triclinic thallium antimony disulfide
functional: r2SCAN+SOC
calculated energy gap: 1.75 eV
experiment: band gap = 1.42 eV (thermal gap, conductivity vs temperature)

BSi2P (I-42d, #122)
functional: HSE06 hybrid DFT
calculated energy gap: 0.97 eV